Simulation summary

Calculations on Zn₂CdTe₂S in Cmc2₁, #36 with HSE06 with spin-orbit coupling where it matters, at 300 K yield a density-of-states mass of the holes in HSE06 of 0.52 mₑ. Calculations on BaCu2Ga in R-3m with r2SCAN yield a density of 6.18 g/cm³, an energy above competing phases of 4 meV/atom, a cohesive energy of 3.42 eV/atom and a states at Fermi level of 0.45 per eV per atom. With r²SCAN+rVV10, we obtain for the (121) perovskite LuLaO₃ surface a surface energy of 1.4 J/m2. Calculations on the nickel interstitial (Niᵢ) in MoSc₃N₄ in P2/c, #13 with r2SCAN (remark: with the framework broken) yield a binding energy of one added Ni atom of -4.67 eV. Calculations on Rh₅B₂ in C2/c, #15 with r2SCAN yield a shear modulus of 67 GPa and a Young's modulus of 186 GPa. Calculations on the (0001) SnHf₂C MAX phase surface with PET-MAD yield an adsorption energy of whole H2O by a learned potential, which relaxed the structures of -0.96 eV. Calculations on the (221) ReWV₂ surface in Fm3̄m, #225 with r2SCAN yield a work function of 4.2 eV. With HSE06, we obtain for Ag2HgGeSeS3 in Cm a magnetic moment of 0.0 μB/atom. With r²SCAN+rVV10, we obtain for ZnNa₂GeS₄ in I4̄, #82 a calculated band gap of 3.0 eV. Calculations on WSn₇Ag₃₂Se₃₂ in Cm, #8 with r²SCAN+rVV10 yield a volume of 24 Å³/atom. Calculations on Pu₂Si₃ in Cmcm, #63 with r2SCAN yield a volume of 20 Å³/atom. With r2SCAN, we obtain for Ir₅Ru₂ in R3̄m, #166 a volume of 14 Å³/atom. With r2SCAN, we obtain for Ir₇Mg in Fm3̄m, #225 a magnetic moment of 0.0 μB/atom. With r²SCANh, we obtain for Ta₂Zn₂O₇ in C2, #5 (spin-unpolarized) a volume of 13 Å³/atom. With the study of adsorption in HSE06+D4 (starting from r²SCAN's structures), we obtain for the (0001) surface of LaSc2Cu9 in R-3m an adsorption energy of COOH by HSE06+D4 of -2.01 eV, an adsorption energy of HCOO by HSE06+D4 of -2.90 eV and an adsorption energy of COOH less that of HCOO by HSE06+D4 of 0.887 eV. Calculations on CdErCsTe₃ in Cmcm, #63 with DD-r²SCANH (remark: 4f levels left out) yield an excess of the least direct gap over the band gap by DD-r2SCANH of 0.12 eV.